Simulation summary

Within DFT (LDA), Mo2SSeTe2 in P3m1 is found to have an E_f of -0.55 eV/atom. Cu3AsTe2Se2 in C2 (+3% strain applied along the [001] axis) was studied in TASK, where its DOS within ~0.2 eV of EF equals 0.261 states/eV per atom.